With HSE06 hybrid DFT, we obtain for an O vacancy near the interface of amorphous La2O3 on amorphous HfO2 (0.5 Å into the amorphous HfO2 from interface 1, at a site bonded to 2 Hf + 2 La) (remark: one site in one model; this method missed its lab check) a (+1/0) charge transition level above the VBM of amorphous La2O3 of 3.62 eV, an Ec − E(+1/0), amorphous La2O3 of 1.10 eV, a (+1/0) charge transition level above the VBM of amorphous HfO2 of 4.30 eV and an Ec − E(+1/0), amorphous HfO2 of 1.25 eV.